Calculated properties

With GGA-PBE, we obtain for BeCa2Si3N6 (space group P1, #1) a calculated direct band gap of 3.23 eV.

With r2SCAN meta-GGA, we obtain for TiPbF6 (space group F-43m, #216) a D_calc of 5.05 g/cm³, a decomposition energy ΔEd (compound minus competing phases) of 93 meV atom⁻¹ and a cohesive energy of the solid of 4.79 eV atom⁻¹.

With r2SCAN meta-GGA, we obtain for V2MgAg2BaO8 (space group P-3, #147) a total (electronic + ionic) dielectric constant of 14.6.

Calculations on NbCuTl2Te4 (space group C2, #5) with r2SCAN+rVV10 yield an E_f of -0.33 eV atom⁻¹.

Calculations on BeV2Ti2C4 (space group P3m1, #156) with DFT-LDA yield a volume of 8.7 Å³/atom.

With r2SCAN+rVV10, we obtain for RhTeCl (space group C2/m) a maximum eigenvalue of the hole effective-mass tensor of 2.93 mₑ, an energy separation between the highest and second-highest valence bands at the VBM k-point of 0.83 eV, a minimum energy separation to the next conduction band for states near the CBM of 0.98 eV, a minimum VB1–VB2 splitting over states near the VBM of 0.59 eV, a hole effective mass along the lightest in-plane direction of 0.92 mₑ and a ratio of largest to smallest in-plane hole effective mass of 3.2.

With r2SCAN+rVV10, we obtain for TaC2O4 (space group Cm, #8) a total (electronic + ionic) dielectric constant of 31.9.

With r2SCAN meta-GGA, we obtain for W2PaThB4 (space group Pmn2_1, #31) an E_f of -0.35 eV atom⁻¹.

With r2SCAN meta-GGA, we obtain for rubidium hexafluoroplatinate(IV) (Rb2PtF6) (space group P-3m1, #164) a calculated direct band gap of 3.25 eV.

With r2SCAN meta-GGA, we obtain for RuTcTi2 (space group P4/mmm, #123) an electron-phonon resistivity at 300 K along the direction of highest conductivity of 11.98 micro-ohm cm, a ρ_max/ρ_min over crystal directions of 1.66, a phonon contribution to the resistivity at 77 K (Ziman formula, r2SCAN meta-GGA) of 1.58 micro-ohm cm, a phonon-limited temperature coefficient of resistivity α (r2SCAN, 300 K) of 0.381 % per K, a τ_Drude (300 K, r2SCAN) of 12.4 fs and a Drude plasma frequency calculated with r2SCAN of 5.35 eV.

With r2SCAN+D4, we obtain for PtBiI (space group P-3m1, #164) (no spin) a calculated band gap of 0.00 eV.

Calculations on NiScSi (space group Pnma, #62) with r2SCAN+rVV10 yield a D_calc of 4.99 g/cm³, a decomposition energy ΔEd (compound minus competing phases) of -45 meV atom⁻¹, a cohesive energy of the solid of 5.57 eV atom⁻¹ and a N(EF) of 0.43 per eV per atom.

Experiment gives NaOH (rhombic, Cmcm) a formation enthalpy of -425 kJ/mol (298 K). Calculations on caustic soda (NaOH) (space group P2_1, #4) with r2SCAN meta-GGA yield an E_f of -1.44 eV atom⁻¹.

With GGA-PBEsol, we obtain for Ru2RaB2 (space group I4/mmm, #139) an electron-phonon resistivity at 300 K along the direction of highest conductivity of 91.42 micro-ohm cm, a ρ_max/ρ_min over crystal directions of 9.44, a ρph(77 K) from Ziman's resistivity formula of 24.46 micro-ohm cm, a temperature coefficient of the phonon-limited resistivity at 300 K of 0.37 % per K, a Drude relaxation time at 300 K of 7.6 fs and a ħω_p (PBEsol) of 2.22 eV.

Calculations on KTaW2O9 (space group C2) with r2SCAN meta-GGA yield a clamped-ion dielectric permittivity ε(∞) of 4.63, a frequency of the lowest-lying optical mode of -33 cm-1, a top of the phonon spectrum at Γ with the LO–TO correction applied of 989 cm-1, a refractive index for light polarised along the slowest principal axis of 2.20 and a maximum principal value of the tantalum Born effective charge tensor of 10.25 e.

With r2SCAN meta-GGA, we obtain for Pd2Li3H5 (space group Immm, #71) a D_calc of 4.39 g/cm³, a decomposition energy ΔEd (compound minus competing phases) of 21 meV atom⁻¹, a cohesive energy of the solid of 2.85 eV atom⁻¹ and a N(EF) of 0.11 per eV per atom.

Calculations on NiSrO2 (space group Cmcm, #63) with r2SCAN meta-GGA yield an E_f of -2.08 eV atom⁻¹.

With r2SCAN meta-GGA, we obtain for Li2NiRu3Si2 (space group P-4m2) (wavelength: 633, thickness: 10) a metric chroma (C*) of 14, a solar absorptance of a flat surface of 31 %, a luminous transmittance in daylight (10 nm film) of 40 %, a width of the hyperbolic energy window of 0.00 eV and a reflectance contrast between polarisations at 633 nm of 1 points.

With r2SCAN, of the electrons alone, we obtain for ThCN (space group C2/m, #12) a birefringence Δn of 0.134 and an index of refraction of 2.572.

With r2SCAN meta-GGA, we obtain for MoTaKO6 (space group Cmm2, #35) a calculated Kane energy at the minimum direct band gap of 0.02 eV.

Calculations on Nb9CsS18 (space group P-6m2, #187) with GGA-PBEsol yield a volume of 27.2 Å³/atom.

With r2SCANh, we obtain for GaMoTi2 (space group Fm-3m, #225) a D_calc of 7.01 g/cm³.

With r2SCAN meta-GGA, we obtain for TaAlPb2O6 (space group Fm-3m, #225) a magnetic moment of 0.00 μB per atom.

Calculations on AuZrHf (space group I4mm, #107) with r2SCAN meta-GGA yield an E_f of -0.46 eV atom⁻¹.